Simulation summary

Within HSE, an O vacancy near the interface of Al2SiO5 on GaN(0001) (1.5 Å into the amorphous Al2SiO5 from interface 2, the N face, (000-1), of GaN against Al2SiO5, at a site bonded to 2 Al + 1 Si) (remark: one site in one model; one charge is only metastable; the defect moves or rebonds away from this site; its rebonding leaves an atom further out short of a bond; a lower structure may be missing; this method missed its lab check; includes rebonding) is found to have a vertical level above valence band of GaN (charge +1 to +2) of 0.63 eV and a mass-weighted displacement ΔQ between the charge states (+2/+1) of 8.7 amu^½ Å.
Ge on Si's site near the interface of SiO2 on Si0.5Ge0.5(001) strained to Si (1.2 Å into the amorphous SiO2 from interface 1, at a site bonded to 4 O, Fermi level at the VBM of Si0.5Ge0.5, against Ge and Si) was studied in HSE (remark: one site in one model; not checked against measurements), where its formation energy (charge 0) equals 3.68 eV.